[PBE] wurtzite AlAs (P63mc): calculated VBM–CBM gap = 1.69 eV [experiment: AlAs (phase not stated): band gap 2.24 eV (4 K)]
[PBEsol] hexagonal Gd2O3 (P-3m1), -1% biaxial strain in the (0001) plane: largest local magnetic moment (spin contribution) = 6.777 Bohr magnetons, strain energy per atom = 2.500 meV atom⁻¹, average in-plane stress (σ_xx + σ_yy)/2 (tensile > 0) = -2.885 GPa
[PET-OMat-S (machine-learned potential)] RuV3O8 (Cmmm), -1.5% uniaxial strain along [001] (remark: doubtful: it relaxed to a cell whose proportions differ from the given one's by over 8%): cell volume per atom = 10.4 Å3/atom
[PBE] Cd3SeTe2 (Imm2): calculated VBM–CBM gap = 0.61 eV
[AM05] LiSrTiH6 (F-43m): largest local magnetic moment (spin contribution) = 0.780 Bohr magnetons
[PBE] WNiSi (Amm2), [010], [100] shear strain component = +1.5%: mean nearest-neighbour distance = 2.423 Å, minimum first-shell distance around W = 2.669 Å, longest W bond length in the first coordination shell = 2.977 Å
[PBE] BeZn4Se5 (I-4m2): formation energy = -0.70 eV atom⁻¹
[HSE06] diamond-cubic Ge (Fd-3m), at 1.5 GPa: calculated minimum direct band gap = 1.336 eV
[MACE-MPA-0 (machine-learned potential)] ordered PbSn0.5Ge0.5S3 (Amm2) (remark: doubtful: it relaxed to a cell whose proportions differ from the given one's by over 8%; without LO-TO splitting): highest-frequency Γ mode without LO–TO splitting = 360 cm-1
[r2SCAN] CuPt-ordered GaAs0.5Sb0.5 (R3m), -3% [0001] uniaxial strain (remark: doubtful: the gap is so narrow that the bands may be crossed or inverted): calculated VBM–CBM gap = 0.08 eV [experiment: unstrained GaAs0.5Sb0.5 (alloy, F-43m): band gap 0.81 eV]
[PBE] Hf3Al3C5 (P6_3/mmc), +1% (0001) biaxial strain, out-of-plane dimension fixed: mean nearest-neighbour distance = 2.148 Å, minimum first-shell distance around Hf = 2.295 Å, longest Hf bond length in the first coordination shell = 2.483 Å
[PET-OMAD-S (machine-learned potential)] Cs2HfI6 (Fm-3m), +3% (110) biaxial strain, out-of-plane dimension fixed: strain energy per atom = 5.119 meV atom⁻¹, average in-plane stress (σ_xx + σ_yy)/2 (tensile > 0) = 0.575 GPa
[PET-OMat-S+D3(BJ) (machine-learned potential)] Bi2Te3 (R-3m), +0.75% biaxial strain parallel to (0001): strain energy per atom = 0.629 meV atom⁻¹, average in-plane stress (σ_xx + σ_yy)/2 (tensile > 0) = 0.387 GPa
[PET-OMat-S+D3(BJ) (machine-learned potential)] SnO (Pmn2_1): lowest zone-centre optic mode frequency (negative when imaginary) = 97.78 cm-1
[LDA] Sr2CuO2I2 (I4/mmm), -1.6% [110] uniaxial strain (remark: doubtful): electronic DOS in a window of about ±0.2 eV centered on the Fermi energy = 0.193 states/eV per atom
[LDA] PbCaSb4O12 (P-31m) (remark: doubtful: it includes the strain energy of another functional's geometry): formation energy = -1.92 eV atom⁻¹